DFT results

Q: What does r2SCAN give for ZrCo4Rh5 (P4/m)?
A: The shear modulus is 84 GPa and the tensile modulus is 223 GPa.

Task: estimate the r2SCAN result for Mn3 Sc1 Si1 (Pm).
Answer: mean atomic volume 15.8 A^3/atom

Task: estimate the r2SCAN result for an Al2 Ba1 S4(100) slab (I422).
Answer: ionization potential 6.43 eV

Q: What does r²SCAN+U give for Fe5 O8 (P2₁/c)?
A: The maximum local moment m_max is 3.86 Bohr magnetons, the saturation magnetization is 0.00 T and the energy change from FM to the most stable non-FM ordering is -189 meV per magnetic atom.

Task: estimate the r2SCAN result for Hf4Ir3Cu (Pm).
Answer: ΔH_f -0.83 eV per atom

Q: What does r2SCAN give for Ge1 In1 Ni1 (Cmce)?
A: The D_calc is 8.19 g cm⁻³, the energy above the convex hull of competing phases is 34 meV atom⁻¹, the cohesion energy is 3.80 eV per atom and the D(E_F) is 0.32 per eV per atom.

Q: What does r²SCAN+U give for Al2 Cr2 Cu5 Fe1 O10 (C2/m) (remark: with a gain too small to trust)?
A: The spin-spiral rotation angle per unit length is 208 ° per nm, the spin-spiral period is 17 Å and the angular deviation δθ from collinearity for the nearest twisted spin pair in the magnetic spiral is 61 degrees.

Q: What does r2SCAN give for B1 Y5 (Pmc2₁)?
A: The mean atomic volume is 28.8 A^3/atom.

Task: estimate the r2SCAN result for Cd1 Po1 (Pnnm).
Answer: ΔH_f -0.34 eV per atom

Q: What does r2SCAN give for NiO2 (Pnnm)?
A: The theoretical band-gap energy is 0.00 eV.

Task: estimate the r2SCAN result for Ge2 Sc1 Zn2 (P3̄m1) (without spin polarization).
Answer: mean atomic volume 18.6 A^3/atom

Task: estimate the r2SCAN result for B1 Fe6 Si1 (P2₁/m).
Answer: net magnetic moment μ 1.81 Bohr magnetons per atom